- TeSO6 (space group P-1): r2SCAN+D4 theoretical bandgap energy 1.45 eV
- CuIrO2 (space group R-3m): r²SCAN shear elastic modulus 44 GPa, Young's modulus (Y) 124 GPa
- AgCoO2 (space group P63/mmc), (10-10)-oriented surface, no spin: r2SCAN+U+rVV10 ionization potential 5.14 eV
- MgGa2I8 (space group C2/m), (311) surface: r2SCAN+rVV10 surface energy per unit area 0.14 J/m2
- CrTi2N3 (space group I4/mmm), (001)-oriented surface: r²SCAN surface energy per unit area 1.19 J/m2
- CoSbTe (space group P21/c), (100) surface, slab: large: RPBE chlorine adsorption energy calculated with the RPBE functional -0.12 eV
- Sr16PdSn7O30(O2) (space group Pm), (001)-oriented surface: r²SCAN (remark: may be polar) surface energy per unit area 0.80 J/m2
- Zn2AsBr (space group Pbam): r2SCAN+rVV10 volume 24.0 A^3/atom
- TaWSi4 (space group P4/mmm), (102) surface: r²SCAN surface energy per unit area 2.34 J/m2
- BaNd2Sc2O7 (space group P42/mnm): r²SCAN crystallographic density D_x 6.08 g/cm³, E_compound − E_competing phases -32 meV per atom
- ZnSeO3 (space group Pnma): r²SCAN heat of formation -1.15 eV per atom [experiment: ZnSeO3 (phase not stated): formation enthalpy = -155.9 kcal/mol, or -1.352 eV/atom (298 K)]
- NaNi2Ge2 (space group I4/mmm), (001)-oriented surface, no spin: r²SCAN surface energy per unit area 0.69 J/m2
- Ta48MnSi15 (space group P1): r²SCAN magnetization M 0.00 μ_B/atom
- CaHf3N4 (space group Cmmm): r²SCAN bulk modulus 235 GPa
- CsSb4O6Cl (space group P6/mmm): r²SCAN volume 23.6 A^3/atom
- KMg2RhSb3O11(OH) (space group P-1): HSE theoretical bandgap energy 3.00 eV
- ZnGa2GeP4 (space group I-42m): G0W0 with the Wannier-Mott model (from r2SCAN) (remark: with the binding by the Wannier-Mott model) lowest direct exciton energy (G0W0+BSE) 2.24 eV
- Y6Ge2RuS14 (space group P3): r2SCANh magnetization M 0.00 μ_B/atom
- In2TiO5 (space group Pnma): r²SCAN bulk modulus 183 GPa
- La4Pd3O10 (space group C2/m): r²SCAN theoretical bandgap energy 0.00 eV
- Li2W5S12 (space group P2): r2SCAN+rVV10 volume 21.9 A^3/atom
- Gd7Cu16FeO32 (space group P2): r2SCAN+U bulk modulus 165 GPa
- BaPd3Al2 (space group P6/mmm): r²SCAN shear elastic modulus 42 GPa, Young's modulus (Y) 111 GPa
- LuOF (space group P4/nmm): r²SCAN bulk modulus 149 GPa